Calculated properties

Q: What does HSE06@PBE give for GeO₆SnZn₂ (R3)?
A: The calculated direct band gap is 3.278 eV.